Computed values

1. Ag<sub>2</sub>KCs<sub>2</sub>Br<sub>7</sub> (space group I4/mmm, tetragonal): r2SCAN+rVV10 minimum Ag–Br interatomic distance 2.64 angstrom, minimum Cs–Br interatomic distance 3.58 angstrom, minimum K–Br interatomic distance 3.62 angstrom
2. CsNaNpF6 (space group P-31c): r2SCAN+U minimum Np–F interatomic distance 2.17 angstrom, minimum Na–F interatomic distance 2.31 angstrom, minimum Cs–F interatomic distance 3.03 angstrom